C (space group Fd-3m, #227), Ga_{C}, charge +1, spin 1, about C3v symmetry, nucleus: C with 3 C at 1.51 Å and 1 Ga at 1.76 Å, 2.95 Å from the atom with the most spin
functional: DD-PBE0 on HSE06 geometries
remark: probably depends on the cell's size
isotropic ¹³C hyperfine coupling a: -3.67 MHz
axial ¹³C hyperfine coupling b (A∥ = a + 2b): -0.64 MHz
net spin on the atom (in its Voronoi cell): 0.009 electrons

4H-SiC (space group P63mc), Au on Si's site, 4H polytype, charge 0, spin 3/2, on the hexagonal site of Si, about C3v symmetry, nucleus: C with 4 Si at 1.87 to 1.89 Å, 4.8 Å from the atom with the most spin, mean of 3 alike
functional: DD-PBE0 on HSE06 geometries
isotropic ¹³C hyperfine coupling a: 3.81 MHz
axial ¹³C hyperfine coupling b (A∥ = a + 2b): 1.02 MHz
net spin on the atom (in its Voronoi cell): 0.027 electrons

sapphire (Al2O3), C_{O}-Ga_{Al}, charge +3, spin 1/2, about C1 symmetry, nucleus: C with 2 O at 1.40 to 1.42 Å, 1 Ga at 2.12 Å and 1 Al at 2.16 Å, part of the defect and with the most spin
functional: PBEsol on HSE06 geometries
isotropic ¹³C hyperfine coupling a: 72.6 MHz
axial ¹³C hyperfine coupling b (A∥ = a + 2b): 61.5 MHz
net spin on the atom (in its Voronoi cell): 0.531 electrons

hexagonal BN, C_{B}-C_{N}, at the measured lattice, charge -1, spin 1/2, about C2v symmetry, nucleus: C with 1 C at 1.40 Å and 2 B at 1.48 Å, part of the defect, 1.4 Å from the atom with the most spin
functional: DD-PBE0 on HSE06 geometries
isotropic ¹³C hyperfine coupling a: -27.6 MHz
axial ¹³C hyperfine coupling b (A∥ = a + 2b): 1.13 MHz
net spin on the atom (in its Voronoi cell): 0.005 electrons